Computed values

rev-vdW-DF2 run on TiSe₂ [R-3c], element: Mg finished: average binding energy of interstitial Mg = 1.90 eV, average magnesium insertion voltage = 0.95 V, ΔV/V0 on Mg insertion = 1.8 %, inserted Mg per f.u. = 0.070